r2SCAN predicts that Ge3C in P-6m2 has a crystallographic density D_x of 5.486 g/cm3, an average distance from each atom to its closest neighbor of 2.113 angstrom, an a-axis length of 3.614 angstrom, a lattice constant c of 12.31 angstrom and an avg. NN distance at the C site (4 neighbors) of 2.047 angstrom. r2SCAN predicts that Mn6InGaC2 in Fm-3m (-2% uniaxial strain along [001]) has a crystallographic density D_x of 6.935 g/cm3, an average distance from each atom to its closest neighbor of 2.162 angstrom, a minimum first-shell coordination distance d_min of C of 1.972 angstrom, a maximum first-shell C–neighbour separation r_max of 2.021 angstrom and an average strain perpendicular to the loading direction of 0.419 %. r2SCAN predicts that Ti₅TaC₆ in #164 has a crystallographic density D_x of 6.604 g/cm3, an average distance from each atom to its closest neighbor of 2.168 angstrom, an a-axis length of 3.082 angstrom, a lattice constant c of 15.05 angstrom and an avg. NN distance at the Ta site (6 neighbors) of 2.196 angstrom. HSE06 predicts that Hf4PdPt3Ge4 in P-43m has a crystallographic density D_x of 12.25 g/cm3, an average distance from each atom to its closest neighbor of 2.648 angstrom, an a-axis length of 6.126 angstrom and an avg. NN distance at the Hf site (4 neighbors) of 2.652 angstrom. r2SCAN predicts that HgCuSTe in R3m has a crystallographic density D_x of 7.061 g/cm3, an average distance from each atom to its closest neighbor of 2.433 angstrom, an a-axis length of 4.011 angstrom, a lattice constant c of 42.91 angstrom and an avg. NN distance at the Cu site (4 neighbors) of 2.445 angstrom. HSE06 gives ordered FrCdBr₀.₅Cl₂.₅ in #38 a crystallographic density D_x of 4.576 g/cm3, an average distance from each atom to its closest neighbor of 2.892 angstrom, an a-axis length of 6.642 angstrom, a lattice parameter b of 7.672 angstrom, a lattice constant c of 13.22 angstrom and a Cd–neighbour distance averaged over the 6 closest atoms of 2.671 angstrom. r2SCAN predicts that Mg2PbSe4 in I-42m has a crystallographic density D_x of 4.601 g/cm3, an average distance from each atom to its closest neighbor of 2.589 angstrom, an a-axis length of 5.994 angstrom, a lattice constant c of 11.49 angstrom and an avg. NN distance at the Pb site (4 neighbors) of 2.649 angstrom. r2SCAN gives W₂NbB₆ in #166 a crystallographic density D_x of 10.86 g/cm3, an average distance from each atom to its closest neighbor of 1.948 angstrom, an a-axis length of 5.301 angstrom, a lattice constant c of 9.902 angstrom, a Nb–neighbour distance averaged over the 12 closest atoms of 2.428 angstrom and a W–neighbour distance averaged over the 12 closest atoms of 2.416 angstrom. r2SCAN predicts that InPd₂Au₂ in #12 has a crystallographic density D_x of 14.19 g/cm3, an average distance from each atom to its closest neighbor of 2.790 angstrom, an a-axis length of 8.843 angstrom, a lattice parameter b of 4.097 angstrom, a lattice constant c of 6.285 angstrom and an angle between the a and c axes of the conventional cell of 132.1 °. r2SCAN predicts that Ti₂GeO in #160 has a crystallographic density D_x of 6.018 g/cm3, an average distance from each atom to its closest neighbor of 2.303 angstrom, an a-axis length of 2.869 angstrom, a lattice constant c of 21.41 angstrom and an avg. NN distance at the Ge site (6 neighbors) of 2.733 angstrom. r2SCAN predicts that TiCo4Ga in F-43m (remark: doubtful) has a crystallographic density D_x of 7.931 g/cm3, an average distance from each atom to its closest neighbor of 2.488 angstrom, an a-axis length of 6.664 angstrom and an avg. NN distance at the Ti site (16 neighbors) of 2.793 angstrom. r2SCAN predicts that TiRh7 in Fm-3m (+1% biaxial strain in the (001) plane) has a crystallographic density D_x of 11.43 g/cm3, an average distance from each atom to its closest neighbor of 2.694 angstrom, a minimum first-shell coordination distance d_min of Rh of 2.694 angstrom, a maximum first-shell Rh–neighbour separation r_max of 2.720 angstrom and a strain perpendicular to the (001) plane of -0.921 %. r2SCAN gives Mo₂WZrSi₈ in #123 a crystallographic density D_x of 6.789 g/cm3, an average distance from each atom to its closest neighbor of 2.607 angstrom, an a-axis length of 3.215 angstrom, a lattice constant c of 16.36 angstrom and an avg. NN distance at the Zr site (10 neighbors) of 2.865 angstrom. r2SCAN predicts that SnZnCa₂N in #123 has a crystallographic density D_x of 4.512 g/cm3, an average distance from each atom to its closest neighbor of 2.443 angstrom, an a-axis length of 5.177 angstrom, a lattice constant c of 3.821 angstrom and an avg. NN distance at the Zn site (2 neighbors) of 1.911 angstrom. r2SCAN gives Ga₂B₄As₃Bi₃ in #156 a crystallographic density D_x of 7.077 g/cm3, an average distance from each atom to its closest neighbor of 2.272 angstrom, an a-axis length of 3.848 angstrom, a lattice constant c of 18.92 angstrom and an average first-shell bond length around the Bi site of 2.367 angstrom. r2SCAN predicts that RhRuP in #216 has a crystallographic density D_x of 9.315 g/cm3, an average distance from each atom to its closest neighbor of 2.387 angstrom, an a-axis length of 5.513 angstrom and an avg. NN distance at the Rh site (4 neighbors) of 2.387 angstrom. r2SCAN predicts that Ca2ThTe3S in Amm2 has a crystallographic density D_x of 4.946 g/cm3, an average distance from each atom to its closest neighbor of 2.981 angstrom, an a-axis length of 4.449 angstrom, a lattice parameter b of 12.07 angstrom, a lattice constant c of 9.095 angstrom and a Te–neighbour distance averaged over the 4 closest atoms of 3.173 angstrom. r2SCAN gives AlCdPSe in #160 a crystallographic density D_x of 4.323 g/cm3, an average distance from each atom to its closest neighbor of 2.441 angstrom, an a-axis length of 4.019 angstrom, a lattice constant c of 20.55 angstrom and an avg. NN distance at the Cd site (4 neighbors) of 2.604 angstrom. r2SCAN gives ordered CaZn₂STe₀.₅Se₁.₅ in #5 a crystallographic density D_x of 4.062 g/cm3, an average distance from each atom to its closest neighbor of 2.503 angstrom, an a-axis length of 5.885 angstrom, a lattice parameter b of 18.20 angstrom, a lattice constant c of 5.883 angstrom and an angle between the a and c axes of the conventional cell of 90.74 °. r2SCAN predicts that MnCu5 in Cmmm has a crystallographic density D_x of 8.579 g/cm3, an average distance from each atom to its closest neighbor of 2.545 angstrom, an a-axis length of 3.649 angstrom, a lattice parameter b of 10.85 angstrom, a lattice constant c of 3.646 angstrom and an avg. NN distance at the Cu site (12 neighbors) of 2.569 angstrom. r2SCAN predicts that ordered Mg₀.₅Zn₀.₅Se in #115 (superlattice with 4/4 periodicity) has a crystallographic density D_x of 4.215 g/cm3, an average distance from each atom to its closest neighbor of 2.507 angstrom, an a-axis length of 4.090 angstrom, a lattice constant c of 23.32 angstrom, a Zn–neighbour distance averaged over the 4 closest atoms of 2.469 angstrom and a Mg–neighbour distance averaged over the 4 closest atoms of 2.556 angstrom. r2SCAN predicts that BiHgCsBr₃Cl₃ in #1 has a crystallographic density D_x of 4.132 g/cm3, an a-axis length of 7.282 angstrom, a lattice parameter b of 7.317 angstrom, a lattice constant c of 7.701 angstrom and an avg. NN distance at the Cs site (6 neighbors) of 3.596 angstrom. HSE06 gives ZnCaOSe in #186 a crystallographic density D_x of 4.399 g/cm3, an average distance from each atom to its closest neighbor of 2.145 angstrom, an a-axis length of 3.864 angstrom, a lattice constant c of 11.70 angstrom and an avg. NN distance at the Se site (3 neighbors) of 2.459 angstrom. HSE06 predicts that LiAgP2 in C2/m has a crystallographic density D_x of 3.789 g/cm3, an average distance from each atom to its closest neighbor of 2.365 angstrom, an a-axis length of 8.947 angstrom, a lattice parameter b of 3.238 angstrom, a lattice constant c of 5.819 angstrom and an angle between the a and c axes of the conventional cell of 113.2 °.